Simulation summary

Compound; Space group; Case; Functional; Remark; Electron work function [eV]; experiment
Ir(10-10) surface; P63/mmc; Ir termination above 2 Ir; DFT-r2SCAN; -; 5.5; Ir (Fm-3m): work function 5.67 eV (one particular crystal face)
yttrium rhodium oxide (Y5Rh2O12); C2/m; (001) slab, YO2 termination above 2 O; DFT-r2SCAN; -; 5.0; -
NiAs-type TiSe(10-10) surface; -; Se termination above 2 Ti; DFT-r2SCAN; -; 4.0; -
Cr2As; P4/nmm; (100) surface, ending in Cr2As over Cr2As; DFT-r2SCAN; -; 4.3; -
calcium palladium fluoride (CaPd2F11); I4/mcm; (100) slab, F termination above 2 F and Pd; DFT-r2SCAN; The work function lies outside the usual range, so it may be wrong; 9.5; -
ordered Hf0.8Ti0.2N(100) surface; I4/m; a half-occupied layer of TiN termination above HfN; DFT-r2SCAN; -; 2.9; -
Bi2Cu3O8; P21/c; (001) surface, ending in half a plane of Cu2O4 over BiO2; DFT-r2SCAN; -; 6.4; -
YAgSn intermetallic; P63mc; (0001) slab, Y termination above Sn; DFT-r2SCAN; -; 3.1; -
BaPd2SnBi intermetallic; P21/m; (001) slab, a half-occupied layer of Bi termination above Pd; r2SCAN+rVV10; -; 4.4; -
scandium antimonide (Sc5Sb3); Pnma; (011) slab, Sb termination above Sc; DFT-r2SCAN; -; 3.4; -
Y2MnCoSi2C; Cm; (100) surface, ending in Si over Co; DFT-r2SCAN; -; 4.8; -
yttrium palladium silicide (YPd2Si2); I4/mmm; (101) slab, a half-occupied layer of Y termination above Pd; DFT-r2SCAN; -; 3.4; -
V2CuAl intermetallic; P21/m; (001) slab, CuAl termination above 2 V; DFT-r2SCAN; -; 5.0; -
LaPtSn; P-62m; (10-10) surface, ending in La over Pt; DFT-r2SCAN; -; 2.7; -
chromium niobium sulfide (CrNb4S8); P63/mmc; (0001) slab, Cr termination above 4 S; DFT-r2SCAN; -; 3.4; -
strontium aluminum silicide (SrAlSi); P-6m2; (10-11) slab, Si termination above Sr; DFT-r2SCAN; -; 3.6; -
copper scandium oxide (Cu5Sc5O13); P1; (100) slab, Cu termination above O; DFT-r2SCAN; -; 5.1; -
MnCo intermetallic; Pm-3m; (111) slab, Mn termination above Co; DFT-r2SCAN; -; 3.7; -
BaHf4S8; R-3m; (0001) surface, ending in Ba over 4 S; r2SCAN+rVV10; -; 1.9; -
platinum indium arsenide (Pt8In2As); P4/mmm; (101) slab, a half-occupied layer of Pt termination above Pt and Pt; DFT-r2SCAN; -; 4.9; -
tin selenide (Sn5Se7); C2/m; (100) slab, Sn termination above Se and Se; r2SCAN+rVV10; -; 4.8; -
Sc6Ru7Al16 intermetallic; Fm-3m; (110) slab, a half-occupied layer of Al termination above Sc2Ru3Al8; DFT-r2SCAN; -; 4.3; -
rhodium zinc silicide (Rh6Zn5Si); Immm; (011) slab, a half-occupied layer of Zn termination above Rh, Zn and Rh; DFT-r2SCAN; -; 4.3; -
ThNi2B2C(001) surface; I4/mmm; B termination above 2 Ni; DFT-r2SCAN; -; 5.5; -